Computed values

1. WMoO6 (P4/mmm): PET-OMat-S (machine-learned potential) second-order elastic constant C44 76.15 GPa
2. ZrHfN2 (P4/mmm): MACE-MPA-0 (machine-learned potential) second-order elastic constant C44 99.60 GPa, Hill-averaged Poisson ratio 0.298, longitudinal acoustic velocity (polycrystalline average) 6.463 km/s, speed of sound (shear waves, polycrystal) 3.466 km/s, θD^el 504.2 K
3. Ba2 Nb1 O6 Sn1 (No. 123): SevenNet-l3i5 (machine-learned potential) second-order elastic constant C44 68.51 GPa
4. gallium phosphide (GaP) (No. 194), pressurized to 1.5 GPa: GFN1-xTB (tight binding) second-order elastic constant C44 3.29 GPa, Hill-averaged Poisson ratio 0.325 [lab value: GaP (F-43m) at ambient pressure: Poisson's ratio 0.305 (298 K)]
5. W (Im-3m): GGA-PBE second-order elastic constant C44 154.0 GPa, Hill-averaged Poisson ratio 0.283, longitudinal acoustic velocity (polycrystalline average) 5.225 km/s, speed of sound (shear waves, polycrystal) 2.873 km/s, θD^el 378.1 K [lab value: C44 160 GPa (bcc), Poisson's ratio 0.29 (soft), longitudinal speed of sound 5.18 km/s (ultrasonic), transverse speed of sound 2840 m/s (bcc), Debye temperature 315 K (average value)]
6. Al1 Ga1 P2 (No. 156): MACE-MPA-0 (machine-learned potential) second-order elastic constant C44 36.88 GPa, Hill-averaged Poisson ratio 0.286, HV (empirical estimate) 6.594 GPa, longitudinal acoustic velocity (polycrystalline average) 6.805 km/s, speed of sound (shear waves, polycrystal) 3.726 km/s, θD^el 448.8 K
7. BaSrMg4P4 (P-3m1): PET-MAD-S 1.6 (machine-learned potential) second-order elastic constant C44 46.69 GPa
8. WSiC2 (P-4m2): PET-MAD-S 1.6 (machine-learned potential) second-order elastic constant C44 59.39 GPa, Hill-averaged Poisson ratio 0.350, longitudinal acoustic velocity (polycrystalline average) 6.182 km/s, speed of sound (shear waves, polycrystal) 2.972 km/s, θD^el 439.5 K
9. Pb2 S1 Te1 (No. 166): PET-OMAD-S (machine-learned potential) second-order elastic constant C44 43.32 GPa, Hill-averaged Poisson ratio 0.292, longitudinal acoustic velocity (polycrystalline average) 3.123 km/s, speed of sound (shear waves, polycrystal) 1.694 km/s, θD^el 182.2 K
10. Cd1 Hg1 Se1 Te1 (No. 156): GGA-PBEsol second-order elastic constant C44 11.34 GPa, Hill-averaged Poisson ratio 0.365, longitudinal acoustic velocity (polycrystalline average) 3.043 km/s, speed of sound (shear waves, polycrystal) 1.403 km/s, θD^el 148.9 K
11. ZrSn4S10 (P-3m1): PET-OMat-S+D3(BJ) (machine-learned potential) second-order elastic constant C44 10.67 GPa, Hill-averaged Poisson ratio 0.244
12. Mo1 N2 Ta1 (No. 174): PET-OMat-S (machine-learned potential) second-order elastic constant C44 138.4 GPa
13. Pt1 S4 Sn1 (No. 156): PET-OMat-S+D3(BJ) (machine-learned potential) second-order elastic constant C44 13.45 GPa, Hill-averaged Poisson ratio 0.246
14. Be2 Cd1 Hg1 Te4 (No. 156): PET-OMat-S (machine-learned potential) second-order elastic constant C44 15.56 GPa
15. Na3Li3P2 (P3m1): PET-MAD-S 1.6 (machine-learned potential) second-order elastic constant C44 8.62 GPa
16. Cs2 Ge3 I9 Rb1 (No. 164): PET-OMAD-S (machine-learned potential) second-order elastic constant C44 17.42 GPa
17. As1 In5 P4 (No. 160): GFN1-xTB (tight binding) second-order elastic constant C44 19.64 GPa
18. Se1 Te1 Zn2 (No. 160): PET-OMat-S (machine-learned potential) second-order elastic constant C44 19.91 GPa, Hill-averaged Poisson ratio 0.291, longitudinal acoustic velocity (polycrystalline average) 3.856 km/s, speed of sound (shear waves, polycrystal) 2.093 km/s, θD^el 232.9 K
19. α-cristobalite germanium dioxide (No. 92): r²SCAN second-order elastic constant C44 46.68 GPa
20. Al2 As1 P1 (No. 160): GFN1-xTB (tight binding) second-order elastic constant C44 29.35 GPa, Hill-averaged Poisson ratio 0.290, HV (empirical estimate) 5.069 GPa, longitudinal acoustic velocity (polycrystalline average) 6.055 km/s, speed of sound (shear waves, polycrystal) 3.294 km/s, θD^el 393.7 K
21. C1 Hf1 Ta1 (No. 156): MACE-MPA-0 (machine-learned potential) second-order elastic constant C44 42.83 GPa, Hill-averaged Poisson ratio 0.316, longitudinal acoustic velocity (polycrystalline average) 4.514 km/s, speed of sound (shear waves, polycrystal) 2.341 km/s, θD^el 316.6 K
22. Ga1 In1 Se2 (No. 160): optB88-vdW second-order elastic constant C44 9.51 GPa
23. Re3MoO12 (P4/mmm): PET-OMAD-S (machine-learned potential) second-order elastic constant C44 69.94 GPa, Hill-averaged Poisson ratio 0.272, longitudinal acoustic velocity (polycrystalline average) 7.878 km/s, speed of sound (shear waves, polycrystal) 4.407 km/s, θD^el 616.8 K
24. NbGe (Fm-3m): optB86b-vdW second-order elastic constant C44 21.50 GPa, Hill-averaged Poisson ratio 0.339, longitudinal acoustic velocity (polycrystalline average) 5.370 km/s, speed of sound (shear waves, polycrystal) 2.649 km/s, θD^el 336.9 K